1. amorphous InGaZnO4 of low density (4.75 g/cm³), O atom (of a hydroxyl; neighbours In at 2.06 Å (which has 4 O), In at 2.30 Å (5 O); H at 0.968 Å; 0.97 Å from the defect) at interstitial H (charge +1; as a hydroxyl; nearest metals In at 2.6 Å, In at 2.6 Å, Zn at 3.7 Å, Zn at 3.7 Å and Zn at 3.8 Å): r²SCAN ΔSCF (remark: a learned potential made the glass; without the cell's charged background, about 0.2 eV higher per unit of positive charge) EB(O 1s) − ⟨EB(O 1s, defect-free film)⟩ 1.50 eV